Task: estimate the transition-state theory on r2SCAN+rVV10 result for tetrakis(dimethylamido)hafnium adsorbed on a full inhibitor layer of (3-aminopropyl)triethoxysilane (bound by APTES + H* → SiC7H18NO2* + C2H6O; 1.7 per nm²) on non-crystalline HfO2 with 6.7 surface OH groups per square nanometer (cell footprint 1.19 nm², gas pressure set to 10 Pa) (remark: not checked against measurements; one patch of a glass that a learned potential made; with estimated vibrations).
Answer: log10(θ) at adsorption-desorption equilibrium for the intact molecule, 250 °C, reactions ignored -7.2